Ni15Sn4Sb [P4/mmm] by HISS (remark: doubtful: the average over energy may be far from the value at the Fermi level itself, and can even change the other way) → density of states N(E) averaged over approximately EF ± 0.4 eV 0.257 states/eV per atom
Ti2Ag [I4/mmm, No. 139], point defect Y_Ti, site fraction 1/18 by SCAN+rVV10 → density of states N(E) averaged over approximately EF ± 0.4 eV 0.673 states/eV per atom
Li2WF6 [P-31m, No. 162], point defect W_Li[0], supercell size: 27 atoms by DFT (r2SCAN) → density of states N(E) averaged over approximately EF ± 0.4 eV 0.723 states/eV per atom
IrBi3O7 [Cmcm, No. 63], point defect S_O (site 2 of 4), site fraction 1/28 by hybrid DFT (HSE06) → density of states N(E) averaged over approximately EF ± 0.4 eV 0.177 states/eV per atom
CaPd2Ga3 [P6/mmm] by HSE03 → density of states N(E) averaged over approximately EF ± 0.4 eV 0.366 states/eV per atom
Rh2NiAl3 [P2/m] by DFT-PBEsol (remark: doubtful: the cells may differ in a second way, such as a distortion that only some of them made, so their differences needn't come from the stated change) → density of states N(E) averaged over approximately EF ± 0.4 eV 0.371 states/eV per atom
hexagonal ditantalum nitride [P-31m, No. 162], point defect S_N (site 2 of 2), site fraction 1/9 by HISS+SOC → density of states N(E) averaged over approximately EF ± 0.4 eV 0.309 states/eV per atom
Ti3Nb2Ru6Al [Pmm2, No. 25], point defect V_Nb[0] (site 1 of 2), supercell size: 24 atoms by hybrid DFT (HSE06) (remark: doubtful: the average over energy may be far from the value at the Fermi level itself, and can even change the other way) → density of states N(E) averaged over approximately EF ± 0.4 eV 0.256 states/eV per atom
beta-LiSn [I41/amd], neutral Sn vacancy (site 1 of 2), 24-atom cell by HSEsol → density of states N(E) averaged over approximately EF ± 0.4 eV 0.278 states/eV per atom
Bi2Te3-type indium(III) telluride, point defect Hg_In, site fraction 1/14 by r2SCAN+D3(BJ) → density of states N(E) averaged over approximately EF ± 0.4 eV 0.354 states/eV per atom
Ta4V4Pd [Cm] by hybrid DFT (HSE06) → density of states N(E) averaged over approximately EF ± 0.4 eV 0.672 states/eV per atom, formation energy referenced to the I4/mmm phases of Ta8Pd and V8Pd 19.70 meV/atom
Rh3Bi2Se2 [C2/m, No. 12] by DFT (r2SCAN) → density of states N(E) averaged over approximately EF ± 0.4 eV 0.469 states/eV per atom
TaW2 [I4/mmm, No. 139], point defect V_W[0], supercell size: 27 atoms by DFT (r2SCAN) → density of states N(E) averaged over approximately EF ± 0.4 eV 0.484 states/eV per atom
Pt3NiSe8 [R-3m, No. 166] by DFT (LDA) → density of states N(E) averaged over approximately EF ± 0.4 eV 0.273 states/eV per atom
1T-tantalum disulfide, point defect I_S, doped with 25% iodine by HSEsol+SOC → density of states N(E) averaged over approximately EF ± 0.4 eV 0.424 states/eV per atom
Hf2Zr2C3 [P-1, No. 2] by DFT-PBEsol → density of states N(E) averaged over approximately EF ± 0.4 eV 0.336 states/eV per atom
TiCoRhAl [I-4m2, No. 119] by DFT-PBEsol → density of states N(E) averaged over approximately EF ± 0.4 eV 0.658 states/eV per atom, spin polarization ratio near the Fermi energy 24.84 %, Voigt–Reuss–Hill shear modulus 71.45 GPa, E_Hill 191.2 GPa, maximum local spin moment 0.700 μ_B, Poisson's ratio νH in the Hill approximation 0.338
Mg9LaRh3 [P-1] by HSEsol → density of states N(E) averaged over approximately EF ± 0.4 eV 0.491 states/eV per atom
Ba3AgSb2O9 [P-3m1, No. 164] by r2SCAN+D4 (remark: doubtful: a missing or small moment may come from starting with too little spin, or none) → density of states N(E) averaged over approximately EF ± 0.4 eV 0.205 states/eV per atom
Y4AsSe3 [Pm-3m], Te substituting for Se, 1 in 12 by DFT-PBEsol → density of states N(E) averaged over approximately EF ± 0.4 eV 0.431 states/eV per atom
Ta5Ti3C8 [C2/m, No. 12] by hybrid DFT (HSE06) → density of states N(E) averaged over approximately EF ± 0.4 eV 0.242 states/eV per atom
V3GaC2 [P63/mmc, No. 194] by DFT-PBEsol → density of states N(E) averaged over approximately EF ± 0.4 eV 0.531 states/eV per atom
Mo2GaC MAX phase [P63/mmc, No. 194] by hybrid DFT (HSE06) → density of states N(E) averaged over approximately EF ± 0.4 eV 0.434 states/eV per atom
Pd2CuSn [P4/mmm, No. 123] by rMS-RPBEl → density of states N(E) averaged over approximately EF ± 0.4 eV 0.473 states/eV per atom